Computed values

r²SCAN run on Ti5Si2Te2 [Cmce] finished: formation energy = -0.78 eV per atom
r2SCAN+rVV10 run on GaNbSi22O48 [P1] finished: depth of the self-trapped hole's level = 2.50 eV, hole self-trapping energy = 1.16 eV
RPBE run on TiGeTe [P4/nmm], (001) surface, slab: large finished: adsorption energy of Cl by RPBE = 0.54 eV
r²SCAN run on (021)-oriented Zr3Al6Ge surface [Cmmm] finished: surface energy = 1.52 J/m²
r²SCAN run on YbGaAlSe2S2 [P4] finished: electronic permittivity by r2SCAN = 6.91
DD-r2SCANH run on LiCa2Mg2AlN4 [P21/c] finished: excess of the least direct gap over the band gap by DD-r2SCANH = 0.00 eV
r2SCAN+rVV10 run on MnSbF9 [P-3], (0001) surface (remark: about 0.6 eV less on a face of like energy) finished: semilocal ionisation energy = 10.10 eV, semilocal electron affinity = 7.18 eV
the study of a defect (r2SCAN, against HSE06's band edges, with one trapped carrier's self-interaction removed) run on MgWN2 [P63/mmc], interstitial H finished: defect's formation energy in mid-gap, under the growth that favours it = 3.54 eV
r²SCAN run on Li8Al2S7 [P-1] finished: density = 1.74 g/cm³, energy above competing phases = 49 meV/atom, cohesive energy = 3.83 eV/atom
r2SCAN+U run on Li4MoO5 [C2/c], (010) surface finished: surface energy = 0.74 J/m²
r2SCAN+rVV10 run on BaY2SnOS [P4/nmm] finished: magnetic moment = 0.00 μB per atom
r²SCAN run on (11-22)-oriented LaPd5 surface [P6/mmm] finished: surface energy = 1.51 J/m²
r2SCAN+U run on Cu6SnO8 [Fm-3m], (111) surface (remark: may be polar) finished: surface energy = 0.99 J/m²
r²SCAN run on (010)-oriented CaNd2Ga2O7 surface [Cc] (remark: 4f levels left out) finished: ionization energy = 6.21 eV
r2SCAN+rVV10 run on SiO2 [C2/m], no spin finished: density = 2.42 g/cm³, cohesive energy = 6.52 eV/atom; vs experimental value: SiO2 (phase not stated): density 2.66 g/cm³ (specific gravity), cohesive energy 445.8 kcal/mol (atomization enthalpy of polymeric solid)
r²SCAN run on Ti2FeAl3 [P63/mmc] finished: shear modulus = 99 GPa, Young's modulus = 235 GPa